PET-MAD-S 1.6 (machine-learned potential) predicts that Ag1 Au4 Sn1 [C2/m] (remark: without LO-TO splitting) has a highest Γ-point phonon frequency of 138 cm⁻¹.
r2SCAN meta-GGA predicts that Ca1 Pb1 Te2 [P4/mmm] has an effective mass of electrons of 0.15 m₀.